Simulation summary

Task: estimate the MS-PBEl result for a 2D form of orthorhombic TaMoTe4 [Pmn21, no. 31] (1L nanosheet) (remark: doubtful).
Answer: vacuum work function 4.80 eV

Task: estimate the PBEsol result for the (100) facet of tetragonal IrRhNi2 [I-4m2, no. 119] (film 7.2 angstroms in thickness).
Answer: vacuum work function 5.28 eV

Task: estimate the PBEsol result for the (10-10) surface of VGaO3 [P63/mmc] (10.9 Å film) (remark: doubtful: this method may have relaxed the cell to another structure than the given one).
Answer: vacuum work function 5.05 eV

Q: What does PBEsol give for the (110) facet of tetragonal Ti2MoFe [P4/mmm, no. 123] (film 8.5 angstroms in thickness)?
A: The vacuum work function is 4.43 eV.

Task: estimate the PBEsol+U+SOC result for a (10-10)-cut slab of YZn2Ga (roughly 7 angstroms thick, using the ordered phase's crystallographic axes, outermost yttrium atoms replaced by gadolinium).
Answer: vacuum work function 3.11 eV

Q: What does HSE06 give for the (0001) facet of hexagonal Mg2PdAl [P63/mmc, no. 194] (film 4.3 angstroms in thickness) (remark: doubtful)?
A: The vacuum work function is 2.65 eV.

Task: estimate the HSE06 result for the (110) facet of monoclinic Au8Ga2Sb [C2/m, no. 12] (film 7.5 angstroms in thickness) (remark: doubtful: the cells may differ in a second way, such as a distortion that only some of them made, so their differences needn't come from the stated change).
Answer: vacuum work function 4.68 eV

Task: estimate the r2SCAN+SOC result for the (110) facet of tetragonal InSn3Se4 [P4/mmm, no. 123] (film 14.8 angstroms in thickness).
Answer: vacuum work function 4.15 eV

Q: What does HSE06 give for a (0001) film of MnPt2Ni9 (about 12 Å thick ({111} on the underlying cubic axes), with Fe for the outermost Ni) (remark: doubtful)?
A: The vacuum work function is 5.01 eV.

Q: What does r2SCAN+rVV10 give for the (100) facet of tetragonal Zr2Co2Cu [P4/mbm, no. 127] (film 13.2 angstroms in thickness)?
A: The vacuum work function is 3.64 eV.

Task: estimate the SOGGA result for a (110) film of BaVS3 (about 11 Å thick, with Te for the outermost S).
Answer: vacuum work function 3.84 eV

Q: What does HSE06 give for a Te_I center in a sheet of InPbClI2 (doped with 8.33% tellurium) (remark: doubtful)?
A: The vacuum work function is 4.76 eV.

Q: What does r2SCAN give for the (100) facet of tetragonal HfTiCu3 [P4/nmm, no. 129] (film 7.9 angstroms in thickness)?
A: The vacuum work function is 3.80 eV.

Q: What does PBEsol give for the (100) facet of orthorhombic In4GaTe5 [Immm, no. 71] (film 8.6 angstroms in thickness) (remark: doubtful: this method may have relaxed the cell to another structure than the given one)?
A: The vacuum work function is 4.56 eV.

Q: What does HSEsol give for the (110) surface of Sc3Zr [P4/mmm] (9.0 Å film)?
A: The vacuum work function is 2.83 eV.

Q: What does HISS give for a (10-10)-cut slab of Sc2InN (roughly 14 angstroms thick, using the ordered phase's crystallographic axes, outermost indium atoms replaced by thallium)?
A: The vacuum work function is 3.39 eV.